Si(100)-(2×1), with one H on each dimer atom, then modified (H replaced by Br: 5.1 per nm²), recoil ejection of Br from the surface, kick along the outward normal to the Br atom, which has 1 Br-Si bond to the surface and is outermost, 1.18 nm² cell at 0 K; r²SCAN (remark: this method missed its lab check on differences between elements' cohesive energies); ΔE for removal of neutral Br to infinity (all atoms frozen) 3.59 eV
α-quartz SiO2(0001) with 9.7 F per nm², recoil ejection of SiF2 from the surface, SiF2 recoiling as a unit along the outward normal, bound to the surface by 2 Si–O bonds, its Si initially 1.29 Å below the uppermost atom, 1.44 nm² supercell at 0 K; HSE06 on r2SCAN geometries (remark: not checked against measurements); frozen-fragment dissociation energy for loss of neutral SiF2 10.26 eV
(100)-oriented Si0.5Ge0.5 (2×1 reconstruction, starting termination of one H per dimer atom, subsequent HF uptake of 4.9 nm⁻²), recoil ejection of F from the surface, 1.22 nm² slab at 0 K, outermost F launched along the outward normal, 1 bond to substrate Si; RPBE on r2SCAN geometries (remark: not checked against measurements); ΔE for removal of neutral F to infinity (all atoms frozen) 6.42 eV
rearranged amorphous Si3N4 with NH2 and NH groups, recoil ejection of NH2 from the surface, surface-normal impulse toward the vacuum on all of NH2, linked to the slab by 1 N–Si bond, its N located 0.75 Å below the uppermost atom, 1.16 nm² cell at 0 K; PBEsol on r2SCAN geometries (remark: not checked against measurements; a learned potential made the glass); frozen-fragment dissociation energy for loss of neutral NH2 5.30 eV
initially bare TiN(100), then modified (N replaced by 2 O: 8.4 per nm²), recoil ejection of O from the surface, kick along the outward normal to the O atom, which has 2 O-Ti bonds to the surface and is outermost, 0.71 nm² cell at 0 K; r2SCAN+rVV10 on r2SCAN geometries (remark: not checked against measurements); ΔE for removal of neutral O to infinity (all atoms frozen) 9.32 eV